Simulation summary

WPtSn2S3Se5 in Pm
functional: rev-vdW-DF2
remark: doubtful: it includes the strain energy of another functional's geometry
enthalpy of mixing ΔH_mix from the Pm end members Sn2Pt2S3Se5 and Sn2W2S3Se5: 43.34 meV atom⁻¹